formula, space group, system, method, remark, result
CaF2, Fm-3m, C on Ca's site, DD-RSH-CAM, this charge state isn't settled, "distance from the C atom to its nearest neighbour, F (charge +2) 1.27 Å; displacement of the C atom from the lattice site (charge +2) 0.77 Å; distance from the C atom to its nearest neighbour, F (charge 0) 1.28 Å; displacement of the C atom from the lattice site (charge 0) 1.26 Å; distance from the C atom to its nearest neighbour, F (charge -1) 1.27 Å; displacement of the C atom from the lattice site (charge -1) 1.47 Å"
alpha-aluminum fluoride, "R3̄c, no. 167", aluminum-site carbon, DD-RSH-CAM, -, "distance from the C atom to its nearest neighbour, F (charge +1) 1.27 Å; displacement of the C atom from the lattice site (charge +1) 0.64 Å; distance from the C atom to its nearest neighbour, F (charge 0) 1.30 Å; displacement of the C atom from the lattice site (charge 0) 0.58 Å; distance from the C atom to its nearest neighbour, F (charge -1) 1.40 Å; displacement of the C atom from the lattice site (charge -1) 1.77 Å"